Computed values

Q: What does r²SCAN+rVV10 give for a Si dangling bond (backed by three Si, a centre of the Pb family) near the interface of SiO2 on Si(001) (0.9 Å into the Si from interface 1, total charge 0, reaction: Si-H + H2O → Si-OH + H2) (remark: one path at one site in one model; not checked against measurements)?
A: The energy of the transition state with respect to a lone neutral passivated site and a free H₂O molecule is 1.25 eV and the final-state energy minus the summed energies of the separate neutral passivated site and gas-phase H₂O molecule is -0.71 eV.

Task: estimate the r²SCAN + transition-state theory with r²SCAN vibrations result for hexagonal YAl₃ in P6₃/mmc (0.2 at% Al above stoichiometry) (remark: this method missed its lab check on diffusion in compounds; a lower path may exist).
Answer: log10 of the mass-transport (not tracer) diffusion coefficient of whole formula units in cm²/s at 300 °C along the c axis -32.4, log10 of the mass-transport (not tracer) diffusion coefficient of whole formula units in cm²/s at 400 °C along the c axis -27.7 and pre-exponential factor of the net-transport (non-tracer) diffusion coefficient of whole formula units along the c axis 0.09 cm²/s

Task: estimate the r²SCAN+rVV10 on rev-vdW-DF2 geometries result for an ordered monolayer of the phosphonic acid C6H6F9O3P (R-PO(OH)2 → RPO3H* + ½ H2, R = 1H,1H,2H,2H-perfluorohexyl) on adsorbate-free Ir(111) surface (2.24 molecules/nm², 1 per cell) (remark: not checked against measurements; a thicker slab probably binds a little more strongly).
Answer: reaction energy per molecule relative to the uncoated surface and gas-phase molecules (negative = favorable) -1.73 eV

Task: estimate the HSE06 hybrid DFT result for Cl on O's site next to Hf on Al's site in α-Al2O3 in R-3c (in its lowest form at each charge) (remark: the supercell may bias an open shell's anisotropy; not checked against measurements).
Answer: linear strain dependence of the formation energy under in-plane biaxial tension on (001), defect charge +1, Fermi level pinned at the valence band edge -524 meV/%, strain derivative of the defect formation energy for uniaxial stress along [100] (tensile strain positive), charge state +1, EF at the VBM, minimum over defect orientations -210 meV/% and upper limit over orientations of the formation energy vs. tensile strain slope, uniaxial stress along [100], charge +1, Fermi energy at the valence band edge -162 meV/%

Q: What does HSE06 hybrid DFT give for oxygen vacancy with incorporated hydrogen near the interface between amorphous ZrO₂ and the amorphous Al₂O₃ beneath it (0.1 angstroms inside the Al₂O₃ (amorphous) from interface 1) (remark: one site in one model; includes a wider rearrangement of the stack; a lower structure may be missing; the passivant doesn't stay bonded at the defect; its depth differs with its charge; not checked against measurements)?
A: The Eb(H) at EF = EV of a-ZrO₂ (vs. free H atom, Eb > 0 means bound) is 5.62 eV and the binding energy Eb referenced to an isolated H atom, positive for a bound state, for the Fermi level at the middle of the amorphous ZrO₂ band gap is 3.09 eV.

Task: estimate the PBEsol ΔSCF on r²SCAN+rVV10 geometries result for a surface C atom (bonded to 3 C, and to Si of the adsorbate; 0.1 Å above the adsorbate-free surface's top heavy atom) beside the adsorbed product of the step C-H* + SiMe3(NMe2) → C-SiMe3* + HNMe2 on diamond(111), with one H on each top C atom (coverage 1.14 per nm²) (remark: its lab check passed, but had no case like this; the product may have lower forms).
Answer: C 1s binding energy (referenced to the vacuum level of the adsorbate-free surface, calibrated to one measured line) 288.31 eV and EB(C 1s) − EB(substrate C 1s) -0.07 eV

Q: What does HSE06 ΔSCF give for an In atom (bonded to 6 O at 2.03 to 2.39 Å; 0.9 Å from the defect's centre; 2.3 Å into the amorphous InGa3Zn2O8 from the interface) at a Ga vacancy with added H (charge +1; spin moment 1 μB; 1.4 Å into the amorphous InGa3Zn2O8 from the interface) in a stack of all-amorphous HfO₂-on-InGa₃Zn₂O₈ stack (remark: atoms' shifts narrowly missed their lab check; one small model of the interface; the mean of any spin-split line; includes a wider rearrangement of the stack; atoms move off their sites; the passivant doesn't stay bonded at the defect)?
A: The In 3d chemical shift from the average binding energy in the bulk-like region of the amorphous InGa₃Zn₂O₈ in the absence of the defect is 0.15 eV.

Task: estimate the rev-vdW-DF2 result for the band of the antisymmetric Si-O stretch of O bonded to two Si (one mode per cell) at the reacting site after the step O-H* + SiMe3(NMe2) → O-SiMe3* + HNMe2 on Si₀.₅Ge₀.₅(100), with OH on each dimer's Si and H on its Ge, on alternate sides of the row (simulation cell of 1.2 nm²) (remark: one random arrangement of the alloy; the product may have lower forms).
Answer: vibrational frequency in the harmonic approximation 1008 cm^-1

Q: What does HSE06 hybrid DFT give for Ta on Si's site in 4H-SiC in P63mc (4H polytype, charge -1, spin 1, on the quasi-cubic site of Si, about C3v symmetry, nucleus: C with 3 Si at 1.83 to 1.84 Å and 1 Ta at 2.07 Å, 2.07 Å from the atom with the most spin, mean of 3 alike) (remark: rough, as it's sensitive to the k-mesh)?
A: The isotropic HFCC for ¹³C is -6.22 MHz and the axial component b of the carbon-13 hyperfine tensor (A∥ = a + 2b) is 1.26 MHz.

Q: What does HSE06 ΔSCF on r²SCAN+rVV10 geometries give for a Cl atom (bonded to 2 Hf of the surface) of reacted SiCl4 (split into Cl3Si (on Hf and O) and Cl (on Hf)) on HfO₂(001) (monoclinic, clean surface) (adsorption density 0.95 nm⁻²) (remark: not checked against measurements; the surface is metastable, as it has a lower form; includes a rearrangement of the slab; other products may be lower)?
A: The EB(Cl 2p3/2) − EB(Cl 2p3/2, Cl bonded to Si in SiCl₄ gas) is -1.99 eV.

Q: What does transition-state theory with Eckart tunneling on ωB97M-V//ωB97X-D3(BJ) give for the gas-phase protolysis Ru(Me-amd)2(CO)2 + H2O2 → Ru(Me-amd)(OOH)(CO)2 + HMe-amd (HMe-amd: N,N'-dimethylacetamidine, Me-amd: N,N'-dimethylacetamidinate) (remark: this method missed its lab check on rates)?
A: The log10 of the high-pressure-limit rate constant (cm³ molecule⁻¹ s⁻¹) at 100 °C is -19.2, the log10 of the high-pressure-limit rate constant (cm³ molecule⁻¹ s⁻¹) at 200 °C is -18.3, the log10 of the high-pressure-limit rate constant (cm³ molecule⁻¹ s⁻¹) at 300 °C is -17.7 and the log10 of the high-pressure-limit rate constant (cm³ molecule⁻¹ s⁻¹) at 400 °C is -17.2.

Q: What does r²SCAN+rVV10 give for the band of the O-H stretch of weakly hydrogen-bonded OH bonded to Hf and Si (one mode per cell) at the reacting site after the step Ga-O-H* + HfCl4 → Ga-O-HfCl3* + HCl (earlier: GaMe3 binds at O-H and loses Me as CH4, then H2O replaces the grafted group's Me with OH, releasing CH4 (twice)) on OH-terminated α-cristobalite SiO₂(101) with 4.9 single Si-OH groups per nm² (simulation cell of 1.6 nm²) (remark: such values missed their lab check in r2SCAN+rVV10; the product may have lower forms; rough for a hydrogen-bonded group)?
A: The Morse estimate of the anharmonic vibrational wave number is 3321 cm^-1.

Q: What does LC-ωPBE-D3(BJ)/SMD//B3LYP-D4 give for the aqueous cleavage of the Si-Si bond of SiHF2-SiH3 (a cluster model of silicon) by F⁻ with NH4⁺ (3 further explicit waters, etchant at 1 mol/L, its parts already together, associative path) (remark: this method missed its lab check; the change with temperature is unreliable)?
A: The log10 of the per-bond transition state theory rate in s⁻¹ at 80 °C with 1 M preformed etchant complex is -0.3.

Q: What does r2SCAN meta-GGA give for a Zn atom (bonded to 4 O; 2.57 Å from the defect) at an O vacancy holding one H (charge -1; as H on metal; the missing O was bonded to 1 Ga and 3 Zn; nearest metals Ga at 1.6 Å, Zn at 1.7 Å, Zn at 2.1 Å, Zn at 2.2 Å and Zn at 3.0 Å) in a-GaZnO (Ga:Zn = 1:5) (remark: not checked against measurements; a learned potential made the glass; it may ionize in a larger cell; metals trap two of the electrons, and in HSE06 such forms are almost never as stable as charge +1; without the cell's charged background, about 0.2 eV higher per unit of positive charge; with the core hole its sign may differ)?
A: The initial-state chemical shift of the Zn 1s binding energy from its mean in the defect-free film is 0.06 eV and the initial-state contribution to the Zn 1s binding energy shift, referenced to the same atom with no defect present is -0.07 eV.

Task: estimate the HISS result for Cr on Al's site in wurtzite AlN in P63mc (net spin 2 μB at charge +1 and 3 μB at charge 0) (remark: such values missed their lab check).
Answer: vertical optical emission energy, conduction band to defect, charge +1 before capture 3.02 eV, Franck-Condon photoionization energy for electron release from charge 0 4.99 eV, vertical emission energy for radiative hole capture at charge state 0 1.63 eV and optical ionization energy (vertical) for hole detrapping from charge +1 3.60 eV

Q: What does ωB97X-D3(BJ) give for gaseous CoEt(CO)4 (name: tetracarbonyl(ethyl)cobalt)?
A: The q_Hirshfeld(Co) is -0.04 e, the ethyl group Hirshfeld charge q(Et) is -0.07 e, the minimum Hirshfeld fragment charge of one carbonyl ligand is 0.02 e and the highest Hirshfeld charge on any carbonyl ligand is 0.05 e.